Calculated properties

At the HSE06 level, cubic PbCl2 (space group Fm-3m, #225) shows a heat of formation of -1.2 eV atom⁻¹. As measured, PbCl2 (C23, Pnma) has a formation enthalpy of -359.1 kJ/mol (298 K).
According to r2SCAN+rVV10, orthorhombic Rb2TiO3 (space group Cmcm, #63) has a heat of formation of -2.7 eV atom⁻¹.
At the r2SCAN+rVV10 level, elpasolite Cs2NaLuBr6 shows a heat of formation of -2.1 eV atom⁻¹.
According to r2SCAN, trigonal (SeCl3)(SO3Cl) (space group P-3, #147) has a heat of formation of -0.7 eV atom⁻¹.
According to PBE, NaCaAu2 (space group Cmcm) has a heat of formation of -0.5 eV atom⁻¹.
At the r2SCAN+U level, tetragonal NaLaVO4 (space group P4/nmm, #129) shows a heat of formation of -2.9 eV atom⁻¹.
At the r2SCAN level, monoclinic K2Be2MnS4 (space group C2/c, #15) shows a heat of formation of -1.3 eV atom⁻¹.
According to PBE, TlSe-type InGaTe2 (space group I4/mcm, #140) has a heat of formation of -0.3 eV atom⁻¹.
According to r2SCAN+rVV10, orthorhombic KVOF3 (space group Amm2, #38) has a heat of formation of -3.1 eV atom⁻¹.
According to optB86b-vdW, monoclinic KAuI4 (space group P21/c, #14) has a heat of formation of -0.5 eV atom⁻¹.
At the r2SCAN+rVV10 level, monoclinic Rb2Pb3O7 (space group C2, #5) shows a heat of formation of -1.3 eV atom⁻¹.
According to r2SCAN+U, rhombohedral LiAl2Cr3O8 (space group R3m, #160) has a heat of formation of -2.7 eV atom⁻¹.
According to r2SCAN, tetragonal Mn6Ir2N (space group I4/mmm, #139) has a heat of formation of -0.4 eV atom⁻¹.
At the r2SCAN+U level, hexagonal Cs3VF5 (space group P63/mcm, #193) shows a heat of formation of -2.8 eV atom⁻¹.
According to r2SCAN+rVV10, orthorhombic Y3AsTe2Cl2 (space group Immm, #71) has a heat of formation of -2.0 eV atom⁻¹.
According to r2SCAN0, cubic K2LiAlF6 (space group Fm-3m, #225) has a heat of formation of -3.6 eV atom⁻¹.
At the r2SCAN level, rhombohedral In4PbBi5 (space group R3m, #160) shows a heat of formation of 0.0 eV atom⁻¹.
According to HSE06, rhombohedral La2ZnPtO6 (space group R-3, #148) has a heat of formation of -2.3 eV atom⁻¹.
According to r2SCAN, rhombohedral BaThO3 (space group R-3c, #167) has a heat of formation of -3.6 eV atom⁻¹.
According to r2SCAN, triclinic K3(H2SO4)(HSO4)3 (space group P1, #1) has a heat of formation of -1.5 eV atom⁻¹.
At the r2SCAN level, hexagonal ScWOs2B2 (space group P-62m, #189) shows a heat of formation of -0.6 eV atom⁻¹.
According to r2SCAN, cubic BeTe (space group Pm-3n, #223) has a heat of formation of -0.3 eV atom⁻¹.
At the r2SCANh level, triclinic WSb2O6 (space group P-1, #2) shows a heat of formation of -1.8 eV atom⁻¹.
At the r2SCAN level, tetragonal MgSn (space group P4/mmm, #123) shows a heat of formation of -0.1 eV atom⁻¹.